Computed values

[r2SCAN+rVV10] InP(110) surface carrying 4.1 adsorbed chlorine atoms per nm², with no adsorbates beforehand, 1.47 nm² cell (remark: a rebuilt layer, which a real surface needn't reach; from a provisional projection): ICOHP(Cl-In), mean for added Cl bonded to 2 In = -3.62 eV, average Cl–In ICOBI of added Cl atoms coordinated to 2 In = 0.52